Computed values

compound	system	method	remark	energy of molecular adsorption, with negative values meaning bound [eV]
amorphous SiO₂ with 4.1×10¹⁴ OH/cm²	H2O adsorbed on a full inhibitor layer of acetic acid (bound by AcOH + OH* → C2H3O2* + H2O; 3.4 per nm²), 1.45 nm² supercell	r2SCAN+rVV10	this method missed its lab check on layers' densities and losses; one patch of a glass that a learned potential made; the slab has a lower form	-0.62